Simulation summary

compound & symmetry & case & functional & E_surf [J m-2] \\
\hline
trigonal SnPb2SeTe2 & P-3m1 & (10-10)-oriented surface, 3.8 Å film & PET-OMAD-S (machine-learned potential) & 0.54 \\
tetragonal Y-Pt-Cd compound YPtCd & I4mm & (110)-oriented surface, 7.8 Å film & DFT-PBEsol & 1.01 \\